Computed values

r²SCAN run on Cu₂CoCaO₄ (P4/mmm, tetragonal) finished: density of states within about 0.2 eV of the Fermi level = 0.263 states/eV per atom, spin polarisation near the Fermi level = 48.72 %, largest spin moment on one atom = 2.267 μB
r²SCAN run on Na3SeO4F (P-43m) finished: energy of formation = -1.81 eV per atom
LDA run on Cd2SnO4 (C2/m) finished: mean electron mass = 0.21 electron masses [measured: Cd2SnO4 (phase not stated): electron mass = 0.25 m_e (film, degenerate n-type, highest value among samples, infrared plasma reflectivity)]
SG4 run on Ga₃CuP₂Te₂ (P4̄m2, tetragonal), same cell size and shape as CuGa₃P₂Se₂ (remark: without LO-TO splitting) finished: top optical phonon = 388 cm⁻¹